WTiN in P2/m | PET-OMAD-S (machine-learned potential) (remark: without LO-TO splitting) | highest-frequency Γ mode without LO–TO splitting: 655 cm-1
Zn2CdGe3As6 in C2 | optB88-vdW | formation enthalpy: -0.06 eV per atom
CaMg3As2N6 in P1 | PBEsol | polycrystalline P-wave velocity: 7.483 km s⁻¹ | speed of sound (shear waves, polycrystal): 4.089 km s⁻¹ | elastic-constant Debye temperature T_D: 581.5 K
TiIrSi2 in Pmc21 | PBEsol | V/N: 13.9 Å^3/atom
CsLiCdTeSe in C222_1 | SOGGA | static dielectric constant κ: 10.5
MgAu2ZnAl in P3m1 | PBEsol | lowest zone-centre optic mode frequency (negative when imaginary): 72.94 cm-1 | e-ph resistivity at 300 K (I ∥ ab): 7.773 μΩ·cm | phonon-limited electrical resistivity ρ_c at 300 K: 8.502 μΩ·cm | electron-phonon coupling constant λ: 0.274 | electron mean free path λ (300 K): 18.33 nm
Ca2CdO3 in P-3m1, in the unit cell of Sr2CdO3 | DD-RSH-CAM | calculated VBM–CBM gap: 3.95 eV
ordered Al0.5In0.5N in P-4m2, under uniaxial strain of +3% in the [100] direction | SOGGA11 | V/N: 12.9 Å^3/atom